Computed values

We ran r²SCAN on tetragonal Fe3NiAs2 in I-42d and found that its ρ is 7.42 g/cm3, its E_compound − E_competing phases is 63 meV per atom, its cohesive energy of the solid is 4.15 eV/atom and its DOS at the Fermi level is 0.27 per eV per atom. We ran r²SCAN on Sm7Ag33In8 in R3m and found that its ρ is 9.43 g/cm3, its E_compound − E_competing phases is 34 meV per atom and its DOS at the Fermi level is 0.36 per eV per atom.